Calculated properties

- TiPt4Se10 in P-3m1, Bi substituting for Pt (site 1 of 2), 1 in 12: r²SCAN+D3(BJ) lattice constant a 3.707 Å, lattice constant c 27.69 Å, mean distance from the doped site to its 6 nearest neighbours 2.791 Å, change in volume per atom 2.515 %
- tetragonal Rh4InSe8 in I-4m2, Se-site Te (Te_Se) (4-fold site), substitution level 1/16: r²SCAN lattice constant a 7.473 Å, lattice constant c 10.84 Å, mean distance from the doped site to its 4 nearest neighbours 2.687 Å, change in volume per atom 1.526 %
- monoclinic calcium dioxide in C2/c, Ca-site Sr (Sr_Ca), substitution level 1/18: r²SCAN lattice constant a 7.105 Å, lattice constant b 3.568 Å, lattice constant c 6.724 Å, mean distance from the doped site to its 8 nearest neighbours 2.507 Å, change in volume per atom 1.053 %
- orthorhombic Hf4Ir3Cu in Pmm2, Cu-site Zn (Zn_Cu), substitution level 1/4: r²SCAN lattice constant a 3.170 Å, lattice constant b 4.388 Å, lattice constant c 10.21 Å, mean distance from the doped site to its 11 nearest neighbours 2.872 Å, change in volume per atom 0.376 %
- CsBrF in I4/mmm: HSE06 lattice constant a 4.355 Å, lattice constant c 20.08 Å, density 4.045 g/cm³, mean distance to the nearest neighbour 2.595 Å, mean distance from Cs to its 5 nearest neighbours 3.058 Å
- orthorhombic Ba2SrO3 in Fddd, O-site N (N_O) (site 1 of 2), substitution level 1/12: r²SCAN lattice constant a 7.732 Å, lattice constant b 10.74 Å, lattice constant c 23.16 Å, mean distance from the doped site to its 6 nearest neighbours 2.759 Å, change in volume per atom 0.787 %
- cubic BaNbO3, Nb-site Ta (Ta_Nb), substitution level 1/7: r²SCAN lattice constant a 4.100 Å, mean distance from the doped site to its 6 nearest neighbours 2.020 Å, change in volume per atom 0.024 %
- antiperovskite MgCo3C in Pm-3m, Pb substituting for Mg, 1 in 8: r²SCAN lattice constant a 3.788 Å, mean distance from the doped site to its 12 nearest neighbours 2.696 Å, change in volume per atom 2.694 %
- rhombohedral HfZr4Ti2N7 in R3m, N-site C (C_N) (site 2 of 7), 14.3% C substitution: r²SCAN lattice constant a 3.191 Å, lattice constant c 54.39 Å, mean distance from the doped site to its 6 nearest neighbours 2.279 Å, change in volume per atom 1.295 %
- monoclinic Hg2ZnS3 in C2, Hg-site Au (Au_Hg), substitution level 1/8: r²SCAN lattice constant a 6.338 Å, lattice constant b 4.534 Å, lattice constant c 9.376 Å, mean distance from the doped site to its 2 nearest neighbours 2.365 Å, change in volume per atom -1.980 %
- trigonal ordered HfSe1.5Te0.5 in P3m1, Te-site As (As_Te) (site 1 of 2), substitution level 1/8: r²SCAN+D3(BJ) lattice constant a 3.788 Å, lattice constant c 25.42 Å, mean distance from the doped site to its 3 nearest neighbours 2.646 Å, change in volume per atom -0.924 %
- orthorhombic Fe5Al2Si in Fmmm: PBEsol lattice constant a 5.554 Å, lattice constant b 5.556 Å, lattice constant c 11.22 Å
- tetragonal Pt5PbSi in P4/mmm, Si-site Bi (Bi_Si), substitution level 1/4: r²SCAN lattice constant a 4.046 Å, lattice constant c 7.310 Å, mean distance from the doped site to its 8 nearest neighbours 2.670 Å, change in volume per atom 3.895 %
- cubic MoNi5 in F-43m, Mo-site vanadium, 25% V substitution: r²SCAN lattice constant a 6.459 Å, mean distance from the doped site to its 16 nearest neighbours 2.704 Å, change in volume per atom -0.526 %
- Zn4SSeTe2 in R3m, Cl substituting for Se (site 2 of 2), 1 in 6: r²SCAN lattice constant a 4.150 Å, lattice constant c 80.69 Å, mean distance from the doped site to its 4 nearest neighbours 2.635 Å, change in volume per atom 1.248 %
- hexagonal boron nitride in P-6m2: r²SCAN+rVV10 lattice constant a 2.500 Å [experiment: a = 2.504, c = 6.661 Å (α, hexagonal)]